Computed values

Within DFT (PBE), Ni3Mn6BaP5 [P63/mmc] is found to have a total magnetic moment per atom of 0.4 μ_B/atom.
Within DFT (r2SCAN), Mn5Li3Na4O12 [C2/m] is found to have a total magnetic moment per atom of 0.8 μ_B/atom.